Computed values

HISS run on Au2Cu3Al2 intermetallic, (001) film, around 13 Å in thickness, indices relative to the ordered structure's axes finished: work function = 4.27 eV
HSEsol+SOC run on CaLaPdAu intermetallic in F-43m, cubic, (110) surface, 7.6 Å thick film finished: work function = 2.91 eV
LDA run on TiSe2 (titanium selenide) in R-3m, rhombohedral, sheet, thickness of 3 layers (remark: doubtful) finished: work function = 5.62 eV
r²SCAN+D3(BJ)-ATM run on Pd7AlGe2 (palladium aluminum germanide) in I4/mmm, tetragonal, (100) surface, 8.0 Å thick film finished: work function = 4.69 eV
WC run on Pt2SnBi intermetallic in Pmmn, orthorhombic, (100) surface, 8.4 Å thick film finished: work function = 4.35 eV
BEEF-vdW run on LaBr2 (lanthanum bromide) in R3m, rhombohedral, sheet, thickness 1 layer finished: work function = 4.30 eV
HSE06 run on Ba2MgAu6Al intermetallic, (11-20) film, thickness ≈ 10 Å, indices referred to the ordered cell, Pt substituted for the outermost Au finished: work function = 3.56 eV
PBEsol run on GaAlAs2 in Imm2, (100) surface, 9.3 Å film finished: work function = 4.81 eV
HISS run on Hf2Ti3Ge4 in P21/c, (010) surface, 13.7 Å film finished: work function = 3.34 eV
r²SCAN+rVV10 run on MnFe2Ni3 intermetallic in C2/m, monoclinic, (100) surface, 11.1 Å thick film finished: work function = 4.20 eV
PBEsol run on TiNbFe4 in P-3m1, (10-10) surface, 12.1 Å film (remark: doubtful) finished: work function = 4.22 eV
r2SCAN run on Mg3La3AuIn2 intermetallic in P-62m, hexagonal, (10-10) surface, 6.6 Å thick film finished: work function = 2.73 eV
MS0 run on RuB (ruthenium boride), (10-10) film, thickness ≈ 12 Å finished: work function = 5.11 eV
HISS run on MgScZr2 intermetallic in Pmm2, orthorhombic, (110) surface, 5.1 Å thick film finished: work function = 3.70 eV
r2SCAN run on MgSc2Zn in P4/mmm, (110) surface, 9.4 Å film finished: work function = 3.71 eV
PBEsol run on Hf2C (hafnium carbide) in R-3m, rhombohedral, (11-20) surface, 8.2 Å thick film finished: work function = 3.28 eV
HSE06 run on Ta5Ru3 in P4/mmm, (110) surface, 6.7 Å film finished: work function = 4.54 eV
r2SCAN run on Nb2WCN2 (11-20) surface in P-6m2, hexagonal, 8.8 Å thick film finished: work function = 4.29 eV
mBEEF run on Y2InN (yttrium indium nitride) in Cmcm, orthorhombic, (110) surface, 10.3 Å thick film finished: work function = 3.18 eV
PBEsol run on Zr4TiN5 in I4/m, (110) surface, 20.1 Å film finished: work function = 2.42 eV
LDA run on MnRuNiAl intermetallic in F-43m, cubic, (110) surface, 8.2 Å thick film finished: work function = 4.72 eV
r2SCAN run on RuZn4 intermetallic in I4/m, tetragonal, (110) surface, 13.2 Å thick film finished: work function = 3.53 eV
TM run on VCoNi2Si5 (vanadium cobalt nickel silicide) in Imm2, orthorhombic, (010) surface, 5.7 Å thick film finished: work function = 4.80 eV
r2SCAN run on MgLaYAg intermetallic in P4mm, tetragonal, (110) surface, 7.9 Å thick film finished: work function = 3.29 eV
HSE06 run on YIrGe (yttrium iridium germanide) in Pnma, orthorhombic, (110) surface, 3.6 Å thick film finished: work function = 3.58 eV
PBEsol run on Ca3IrAl3Si2 (calcium iridium aluminum silicide), (10-10) film, thickness ≈ 12 Å, indices referred to the ordered cell, Sr substituted for the outermost Ca finished: work function = 2.52 eV
PBEsol run on CaZnIn4 intermetallic in Cmcm, orthorhombic, (110) surface, 4.3 Å thick film finished: work function = 3.97 eV
r2SCAN run on LaIrGe2 (lanthanum iridium germanide) in Cmcm, orthorhombic, (001) surface, 4.4 Å thick film finished: work function = 3.82 eV
PBEsol run on Ti8Ta in I4/mmm, (100) surface, 8.7 Å film finished: work function = 3.35 eV
HSE06 run on TiCoNi4Al4 intermetallic in Cm, monoclinic, (010) surface, 6.1 Å thick film finished: work function = 4.79 eV
r²SCAN+SOC run on IrPd3 intermetallic in I4/mmm, tetragonal, (100) surface, 3.9 Å thick film finished: work function = 5.08 eV
LDA run on TiPSe (100) surface in Immm, orthorhombic, 10.0 Å thick film finished: work function = 5.05 eV